Within HSE06, oxygen-site sulfur in MgO (magnesium oxide) (charge +1, spin 1/2, about D2h symmetry, nucleus: Mg with 5 O at 1.95 to 2.14 Å and 1 S at 2.31 Å, 2.31 Å from the atom with the most spin, mean of 2 alike) is found to have a ²⁵Mg nuclear quadrupole coupling constant of -7.52 MHz, an EFG asymmetry parameter η of 0.04, a site spin magnetisation (Voronoi-cell integration) of -0.003 electrons, an atomic s spin population ρ$_{s}$ (PAW sphere) of -0.001 electrons and an atomic p spin population ρ$_{p}$ (PAW sphere) of -0.001 electrons.